{"compound": "LiInS2", "space_group": "Pna21", "system": "(100) surface, 13.8 Å film", "method": "r²SCAN+D3(BJ)-ATM", "electron affinity [eV]": 4.00}